Calculated properties

Q: What does r2SCAN meta-GGA give for tetragonal As₂BaNi₂(001) surface [I4/mmm, tetragonal] (half a layer of Ba termination above As)?
A: The specific surface energy is 0.73 J/m².

Q: What does r2SCAN+rVV10 give for F₁₀Se₂Sr(111) surface [C2/c, monoclinic] (F termination above half a layer of F, F (out of SeF₂), half a layer of F, half a layer of F, SeF (out of SeF₂), half a layer of F, Se and Sr)?
A: The specific surface energy is 0.31 J/m².

Task: estimate the r2SCAN meta-GGA result for the (100) surface of AuSn [P21/m] (ending in Sn over Au).
Answer: specific surface energy 0.61 J/m²

Task: estimate the r2SCAN meta-GGA result for Ga₄ScV₂(101) surface [I4/mmm, tetragonal] (2 Ga termination above V).
Answer: specific surface energy 1.52 J/m²